First-principles data

Li2NiSiO4 (space group Pmn21) by r2SCAN+U => volume 10.0 Å³/atom
KAlH4 (space group Pnma) by the RPA on formation and cohesion (on r2SCAN's orbitals) => formation energy by the RPA -0.30 eV per atom [experimental value: formation enthalpy -183.7 kJ/mol, or -0.3173 eV/atom (single crystal, 298 K)]